{"compound": "ScGa2AlN4", "space_group": "Pm", "system": "-1% uniaxial strain along [010]", "method": "revPBE", "calculated lowest direct band-gap energy E_dir [eV]": 2.711}
{"compound": "ZrSnO4", "space_group": "C2, #5", "method": "r²SCAN", "calculated lowest direct band-gap energy E_dir [eV]": 3.308}
{"compound": "Rb4KNaAu2O2", "space_group": "P4/mmm", "system": "-4.5% biaxial strain in the (001) plane", "method": "HSE03", "remark": "doubtful: the step to a band edge, which was taken from another method's bands, may not hold here", "calculated lowest direct band-gap energy E_dir [eV]": 0.990}
{"compound": "KCaCO3F", "space_group": "P-6m2, #187", "method": "vdW-DF-cx", "calculated lowest direct band-gap energy E_dir [eV]": 4.583}
{"compound": "C", "space_group": "P43212", "method": "GW (G₀W₀@PBE)", "calculated lowest direct band-gap energy E_dir [eV]": 6.907, "measured": "C (diamond, Fd-3m): smallest direct gap = 7.02 eV (single crystal, 295 K, type IIb, optical)"}
{"compound": "SnZnS2", "system": "atomically thin sheet, at the lattice parameters of SnZnSe2", "method": "PBE0@PBE", "calculated lowest direct band-gap energy E_dir [eV]": 2.845}
{"compound": "Na2Bi2SO3", "space_group": "Imm2, #44", "method": "GLLB-SC", "calculated lowest direct band-gap energy E_dir [eV]": 2.916}
{"compound": "AlNbTe4", "space_group": "I222, #23", "system": "shear strain of +2.25% between the [010] and [001] directions", "method": "rev-vdW-DF2", "calculated lowest direct band-gap energy E_dir [eV]": 0.592}
{"compound": "BaSrHf2O6", "space_group": "P4/mmm, #123", "system": "uniaxially strained by +1.2% along [110]", "method": "GGA-PBE", "calculated lowest direct band-gap energy E_dir [eV]": 3.823}
{"compound": "t-HfO2", "method": "GW (G₀W₀@PBE)", "calculated lowest direct band-gap energy E_dir [eV]": 6.518, "measured": "HfO2 (phase not stated): smallest direct gap = 5.9 eV"}
{"compound": "HfZr3O8", "space_group": "P-4m2, #115", "method": "GGA-PBE", "calculated lowest direct band-gap energy E_dir [eV]": 4.130}
{"compound": "LiOH", "space_group": "P4/nmm", "method": "GW (G₀W₀@PBE)", "calculated lowest direct band-gap energy E_dir [eV]": 7.476}